crystal & symmetry & method & cell volume per atom [Å³ per atom] \\
\hline
Sc$_3$Hf$_6$Ti$_3$AsTe$_{23}$ & P3, no. 143 & r2SCAN & 30.5 \\
lithium nickel molybdenum oxide Li$_2$Ni$_2$Mo$_3$O$_{12}$ & C2/c, no. 15 & r2SCAN+U & 13.3 \\
InTe$_2$Se & P2$_1$/m, no. 11 & r2SCAN+rVV10 & 29.9 \\
Ag$_8$CuMg$_{15}$Ga$_7$TiS$_{32}$ & P1, no. 1 & r2SCANh & 21.9 \\
Ni3Au2Al4 & I4/mmm & r2SCAN & 13.3 \\
BaPtAu$_4$ intermetallic & P$\bar{6}$m2, no. 187 & r2SCAN & 21.5 \\
TaPd$_9$In$_2$ intermetallic & P4/mmm, no. 123 & r2SCAN & 15.7 \\
GaSi$_{22}$O$_{44}$(AsO$_4$) & C2, no. 5 & r2SCAN & 12.7 \\